Simulation summary

As₂NaO₇Y (space group C2, monoclinic), +2% [100] uniaxial strain / DSH / theoretical bandgap energy 8.0 eV
MoRhRu₅W (space group Amm2, orthorhombic) / HISS+SOC / theoretical bandgap energy 0.0 eV